- transition state 3 in the aqueous-phase Zr–O scission of the ZrO$_2$ model cluster Zr(OH)$_2$F-OZr(OH)$_3$ by HF, 3 further explicit waters, etchant at 1 mol/L, a path on which the metal first binds the new group; at this point: Zr-O breaks: B3LYP-D4/C-PCM Zr-O distance (bond to the leaving group) 3.222 Å, magnitude of the imaginary frequency 62 cm-1
- the reaction Si3H8* → SiH3SiH2SiH2* + H* on Si-terminated tetragonal MoSi2(112) precovered with 3.6 (Cp) per nm², 1.65 nm² cell: r²SCAN+rVV10//rev-vdW-DF2 (remark: not checked against measurements; the layer rearranges into a higher form than its reference, and a lower one may exist; the search may have missed a lower arrangement of the layer) reaction energy (each species adsorbed separately) -0.12 eV
- diamond-cubic germanium, substitutional N adjacent to substitutional C (N$_{Ge}$–C$_{Ge}$), at the measured lattice, charge -2, spin 1/2, about C1 symmetry, nucleus: Ge with 3 Ge at 2.49 to 2.54 Å, 3.22 Å from the atom with the most spin: PBEsol on HSE06 geometries (remark: probably depends on the cell's size; rough, as it's sensitive to the k-mesh; the isotropic part lacks core polarization) isotropic ⁷³Ge hyperfine coupling a -105 MHz, axial ⁷³Ge hyperfine coupling b (A∥ = a + 2b) -3.69 MHz
- bare Ru(0001), band of the antisymmetric C-H stretch of CH3 bonded to C (4 modes per cell) at the reacting site after the step ZnEt2 → ZnEt* + Et*, 1.0 nm² cell: rev-vdW-DF2 (remark: not checked against measurements; the product may have lower forms) infrared intensity (per cell, field normal to the surface) 19 km/mol
- clean GaN(10-10) surface, C atom (bonded to 2 F and C, and to N of the surface; one of 2 alike) of intact adsorbed hexafluorobutadiene, coverage 1.01 per nm²: r²SCAN on r²SCAN+rVV10 geometries Bader charge of C (ground state) 1.50 e, Bader charge of C (with the core hole, counting its charge) 0.48 e, adsorbate's gain of Bader electrons with the core hole (which overstates the charge transfer) 0.86
- the reaction Ti(CH3)Cl3* + H* → Ti(CH3)Cl2* + HCl* on Al-terminated Al3Ti(110) precovered with 17.1 H per nm², 1.4 nm² cell: optB88-vdW//rev-vdW-DF2 (remark: the same calculation in rev-vdW-DF2 missed its lab check on clean surfaces' barriers; the barrier may be too high, as the path starts above the reactants' lowest state; the surface itself rearranges; the layer rearranges into a higher form than its reference, and a lower one may exist; the search may have missed a lower arrangement of the layer; a lower path, on which other bonds change too, may exist; it binds differently on the clean surface) energy of the transition state less that on the clean surface, both relative to the gas 1.63 eV
- gas-phase reaction Mo(MeCp)(CO)2(NO) + Si(NH2)4 → Mo(NHSi(NH2)3)(CO)2(NO) + MeCpH, second reactant: a molecular model of an amino group; surface modeled: silicon nitride; MeCpH: 1-methylcyclopentadiene: ωB97X-D3(BJ) (remark: the new group bends back onto the metal, which a surface may not allow) Mo-N distance (new bond in the first product) 2.05 Å, Mo-N Mayer bond order (new bond in the first product) 0.69, Hirshfeld charge on the Mo in the first product 0.44 e
- gaseous MnCp(C2H4)(CO)2, name: dicarbonyl(cyclopentadienyl)(ethylene)manganese: ωB97X-D3(BJ) shortest Mn-C distance (center to ligand) 1.786 Å, longest Mn-C distance (center to ligand) 2.166 Å, C-Mn-C angle 91 degrees, C-Mn-C2H4 angle 94 degrees, C-Mn-Cp angle 122 degrees, C2H4-Mn-Cp angle 125 degrees
- tungstenite (tungsten(IV) sulfide) (space group P6$_3$/mmc, no. 194), H interstitial adjacent to a W vacancy (H$_{i}$–V$_{W}$), 2H polytype, at the measured lattice, charge 0, Cs symmetry, local vibrational mode: the 2nd highest of 3, a bend or wag of H across its bond to S: HSE harmonic wavenumber 714 cm-1
- indium gallium oxide (amorphous, 1 In per 2 Ga), Ga atom (bonded to 4 O; to 5 O without the defect; 2.19 Å from the defect) at an O vacancy (charge +2; the missing O was bonded to 1 In and 2 Ga; nearest metals In at 2.1 Å, Ga at 2.2 Å, Ga at 2.4 Å, Ga at 3.0 Å and Ga at 3.7 Å): r²SCAN (remark: such values missed their lab check; a learned potential made the glass; includes a lasting rearrangement of the glass) quadrupole coupling C_Q of ⁷¹Ga 25.8 MHz, field-gradient asymmetry η 0.42
- gas-phase reaction BBr(OH)$_2$ + H$_2$O → B(OH)$_3$ + HBr: r²SCAN-D4//ωB97X-D3(BJ) reaction enthalpy at 298 K -50.3 kJ/mol
- CH$_3$CH$_2$O adsorbate on Ir(111) with a preadsorbed Me-amd density of 2.5 nm⁻², 1.61 nm² cell, Me-amd: N,N'-dimethylacetamidinate: rev-vdW-DF2 net Bader charge on the adsorbate -0.48 e, work function change on adsorption 0.02 eV, highest harmonic wavenumber of the adsorbate 2976 cm-1
- surface reaction Ru(CH$_3$C(O)CHC(CH$_2$)O)(ads) → Ru(ads) + CH$_3$C(O)CHC(CH$_2$)O(ads) on RuAl(110), Al/Ru-terminated: RPBE//rev-vdW-DF2 (remark: this method puts whole depositions too far uphill) reaction energy (each species adsorbed separately) 0.36 eV
- non-crystalline In–Ga–Zn oxide with [In]:[Ga]:[Zn] = 2:1:3, In atom (bonded to 6 O at 2.08 to 2.27 Å), defect-free, quenched sample 5: r²SCAN (remark: such values missed their lab check, which had only other elements; a learned potential made the glass) quadrupole coupling C_Q of ¹¹⁵In 200 MHz, field-gradient asymmetry η 0.19
- gas-phase dissociative ionization e⁻ + AlMe2(NHtBu) → AlMe(NHtBu) + CH3⁺ + 2 e⁻: CCSD(T)//ωB97X-D3(BJ) (remark: not checked against measurements) thermochemical threshold energy at 0 K 13.36 eV
- bare TiSi$_2$ (001) substrate (C54 phase), Zr atom (bonded to 4 N, and to Si of the surface) of intact adsorbed Zr(NMe2)4, coverage 0.64 per nm²: r²SCAN ΔSCF on r²SCAN+rVV10 geometries (remark: its lab check passed, but had no case like this; the thin slab distorts; the surface is metastable, as it has a lower form; its calibration, in a metal, may not carry over; a bond of the surface opens; less sure for a transition metal in a compound) core-level Zr 3d5/2 binding energy (from the Fermi level, calibrated to one measured line) 180.53 eV